r2SCAN+rVV10 gives the etch step (*O)SiCl3 + HF(g) → *OH + SiCl3F(g) (HF breaking the last Si-O back bond; once the site has reacted with 2 HCl) on α-cristobalite SiO2(101) with 4.9 single silanols per nm² (1.63 nm² cell) (remark: not checked against measurements) an adsorption energy before reaction (negative if bound) of -0.70 eV, a reaction energy (from the separated reactants to the separated products) of -0.05 eV, a reaction energy (from the separated reactants to the adsorbed products, before desorption) of -0.36 eV and a desorption energy of the gaseous product of 0.31 eV.

HSE06-D3(BJ)//r2SCAN+rVV10 gives the reaction O-H* + ZnEt2 → O-ZnEt* + C2H6 (first ligand exchange) on GaAs(110) with Ga-OH and As-H surface groups, one on each top Ga and As atom (cell cross-section 1.35 nm² parallel to the surface) (remark: not checked against measurements) an adsorption energy before reaction (negative if bound) of -0.89 eV, a reaction energy (from the separated reactants to the separated products) of -1.40 eV, a reaction energy (from the separated reactants to the adsorbed products, before desorption) of -1.68 eV and a desorption energy of the gaseous product of 0.28 eV.

harmonic transition-state theory on rev-vdW-DF2 predicts that the reaction MoOCl4* → MoCl4* + O* on Mo(110) precovered with 14.3 Zn per nm² (1.12 nm² cell) (remark: this method missed its lab check on clean surfaces' barriers; only an estimate, as no saddle converged; may be too fast, as any rise to the separated fragments isn't counted) has a log10 of the forward rate constant in s⁻¹ (200 °C) of -4.3, a log10 of the forward rate constant in s⁻¹ (300 °C) of -1.3, a log10 of the forward rate constant in s⁻¹ (400 °C) of 0.8 and a log10 of the reaction probability per collision from the gas (300 °C) of 0.0.

r²SCAN predicts that boundary diffusion of the substitutional-Nb/Al-site-vacancy pair along the Σ3 (111) symmetric tilt boundary with [1-10] tilt axis in CsCl-type IrAl (remark: not checked against measurements) has a migration barrier (along [1-10]) of 2.26 eV, a migration barrier (along [11-2]) of 2.26 eV, a migration barrier in the easiest direction minus the bulk's of -1.63 eV and a migration barrier in the easiest direction minus the bulk's, plus the segregation energy of -2.21 eV.

r2SCAN+rVV10 gives the reaction Si-N + HCl → Si-Cl + H-N of one molecule with one Si-N bond in a-Hf$_2$Si$_2$O$_5$N$_2$ (at one 1.78 Å bond picked for a low product and as typical, with the attacked Si bonded to 3 O and 1 N, and the leaving N to 3 Si at angles of 116° and 120° to the bond, in the product) (remark: a learned potential made the glass; the molecule falls apart with no barrier) a distance from the attacked Si to the leaving N of 3.51 Å, a distance from the attacked Si to the molecule's Cl of 2.00 Å, a distance from the molecule's Cl to the transferred H of 2.43 Å and a distance from the leaving N to the transferred H of 1.02 Å.

LAK on r2SCAN geometries predicts that an O atom (bonded to 3 In and 1 Zn; 3.95 Å from the defect) at interstitial H (charge -1; as H on metal; nearest metals In at 1.8 Å, In at 2.1 Å, In at 2.4 Å, Zn at 3.0 Å and Zn at 3.1 Å) in amorphous In-Zn-O with In:Zn = 2:1 (remark: such values missed their lab check; a learned potential made the glass; usually not the lowest form at this charge) has a quadrupole coupling C_Q of ¹⁷O of -3.25 MHz.

r2SCAN+rVV10 gives Mg_4 on O-terminated TiN(111), O filling every site of the next N layer (most stable configuration found, no reaction with the surface) (remark: this method missed its lab check; an idealized termination) a binding energy per atom against isolated adatoms (positive if bound) of -0.35 eV, an energy to detach one atom as an isolated adatom of -0.72 eV, an energy per atom relative to the bulk metal of -0.60 eV, a binding energy per atom against free atoms (positive if bound) of 2.42 eV and an energy to split into adsorbed clusters of 2 and 2 atoms of -0.57 eV.

r2SCAN on r2SCAN+rVV10 geometries gives a surface O atom (bonded to H and Ga, and to Ti of the adsorbate; 1.2 Å below the adsorbate-free surface's top heavy atom) beside the adsorbed product of the step O-TiCl3* + H2O → O-TiCl2(OH)* + HCl (earlier: TiCl4 binds at O-H and loses Cl as HCl) on am-InGaZnO$_4$ with a surface OH concentration of 6.9 per nm² (0.86 nm⁻² coverage) (remark: one small patch, and a learned potential made the glass; the surface is metastable, as it has a lower form; the product may have lower forms) a Bader charge of O (ground state) of -1.26 e and a Bader charge of O (with the core hole, counting its charge) of -0.99 e.

r2SCAN ΔSCF on r2SCAN+rVV10 geometries gives a Co atom (in C5H5Co; bonded to 5 C, and to 3 Co of the surface) of the adsorbed product of the step Co(C5H5)(CO)* → Co(C5H5)* + CO* (earlier: CoCp(CO)2 dissociates at its bond to CO) on bare Co(0001) surface (1.19 nm⁻² coverage) (remark: its lab check passed, but had no case like this; its calibration, in a metal, may not carry over; the product may have lower forms; about the mean of a spin-split line; less sure for a transition metal in a compound) a core-level Co 2p3/2 binding energy (from the Fermi level, calibrated to one measured line) of 778.48 eV.

HSE gives N_O-H complex near the a-Al$_2$O$_3$/a-InGaZn$_4$O$_7$ interface (d$_{int}$ = 0.3 Å (in a-Al$_2$O$_3$, from interface #1)) (remark: one site in one model; a metastable level; the glass itself may hold the carrier; includes a wider rearrangement of the stack; an unsure charge correction; this method missed its lab check) a transition level above valence band of amorphous InGaZn4O7 (+5/+4) of 0.58 eV and a transition level above valence band of amorphous InGaZn4O7 (+4/+3) of 0.72 eV.

r2SCAN-D4//ωB97X-D3(BJ) predicts that gaseous Pd(MeCp)(allyl) (name: (allyl)(methylcyclopentadienyl)palladium) (remark: not checked against measurements) has a vertical ionization energy of 6.85 eV, an adiabatic ionization energy of 6.53 eV, an adiabatic electron affinity (the anion is rearranged) of 0.52 eV and an anion vertical detachment energy (the anion is rearranged) of 0.97 eV.

r2SCAN+rVV10 gives monolayer HfSSe on monolayer ZrS$_2$, Se-Hf-S from the bottom, in AbC AbC stacking (stacking written from the bottom layer up, anion sites capitalized, lattice mismatch fully accommodated by strain) (remark: not checked against measurements) a valence band maximum relative to the vacuum above (at Γ) of -6.116 eV, a share of the valence band maximum on layer 1 from the bottom of 0.00 %, a share of the valence band maximum on layer 2 from the bottom of 100 %, a conduction band minimum relative to the vacuum above (at M) of -5.220 eV, a share of the conduction band minimum on layer 1 from the bottom of 97 % and a share of the conduction band minimum on layer 2 from the bottom of 3 %.